DFT results

Zn<sub>5</sub>S<sub>3</sub>SeTe in R3m by BEEF-vdW -> computed E<sub>g</sub>^dir 0.188 eV
Al<sub>5</sub>AsSb<sub>4</sub> in Imm2 by vdW-DF2 -> computed E<sub>g</sub>^dir 0.613 eV
Ca2CO4 in Pnma by evGW0@PBEsol -> computed VBM–CBM gap 6.29 eV
BeCd<sub>2</sub>O<sub>3</sub> in Imm2, -1.6% biaxial strain in the (001) plane by HSE06 hybrid DFT -> a-axis lattice constant 3.119 angstrom, cell length b 9.685 angstrom, c-axis lattice parameter 4.854 angstrom, crystallographic density D<sub>x</sub> 6.385 g/cm3, mean nearest-neighbour distance 1.827 angstrom, minimum first-shell coordination distance d<sub>min</sub> of O 1.612 angstrom
Cs<sub>3</sub>Na<sub>3</sub>As<sub>2</sub> in R-3m by r²SCAN+SOC -> computed VBM–CBM gap 0.61 eV
Ga3BP4 in R3m by evGW0@r²SCAN -> computed E<sub>g</sub>^dir 1.687 eV
HfTiSi in P4/nmm, +0.8% uniaxial strain along [110] by MACE-MPA-0 (machine-learned potential) (remark: without LO-TO splitting) -> highest Γ-point phonon frequency 312 1/cm
MgLa<sub>2</sub>SiO<sub>6</sub> in I4/m, +2.4% biaxial strain in the (001) plane by PBEsol+D3(BJ) -> E<sub>strain</sub> 14.74 meV/atom, mean in-plane stress (negative in compression) 8.733 GPa
Sc<sub>2</sub>AlN<sub>3</sub> in P-3m1, +2.4% biaxial strain in the (0001) plane by r2SCAN meta-GGA -> E<sub>strain</sub> 19.02 meV/atom, mean in-plane stress (negative in compression) 12.08 GPa
HfZr<sub>2</sub>SiO<sub>8</sub> in I-42m, at 15 GPa by r2SCAN meta-GGA -> computed VBM–CBM gap 4.71 eV
KBaHgSb in F-43m by r2SCAN meta-GGA (remark: without LO-TO splitting) -> highest Γ-point phonon frequency 122 1/cm
AlGaTa2O8 in Cm by r²SCAN+D3(BJ) (remark: doubtful) -> conduction-band effective mass 1.37 m0
CaIn<sub>2</sub>Si<sub>2</sub> in P-3m1 by PET-OMAD-S (machine-learned potential) (remark: without LO-TO splitting) -> highest Γ-point phonon frequency 283 1/cm
KY<sub>2</sub>NbO<sub>6</sub> in R3 by DFT (PBEsol) -> Hill shear modulus 48.19 GPa, modulus of elasticity (Hill average) 126.7 GPa, elastic tensor component C<sub>11</sub> 210.6 GPa, elastic tensor component C<sub>12</sub> 109.6 GPa, elastic tensor component C<sub>13</sub> 65.83 GPa
B<sub>4</sub>PAsSb<sub>2</sub> in Amm2 by mBJ -> conduction-band effective mass 0.36 m0
ScNiSn in F-43m by r2SCAN meta-GGA -> bulk modulus B<sub>0</sub> 104 GPa